## ordered NaTa0.5Nb0.5O3 [No. 25], at 9 GPa
LAK results
atomic volume: 12.2 Å3/atom